Calculations on the elementary step CH$_3$Cl* → CH$_3$* + Cl* at the Al/Sc-terminated (111) surface of Al$_3$Sc with r2SCAN+rVV10//rev-vdW-DF2 (remark: not checked against measurements) yield a Δ$_r$E for separately adsorbed species of -1.83 eV.
Calculations on the elementary step CHCHCC* + * → C$_2$H$_2$* + C2* on Mo(110) with r2SCAN+rVV10//rev-vdW-DF2 (remark: not checked against measurements) yield a Δ$_r$E for separately adsorbed species of -1.25 eV.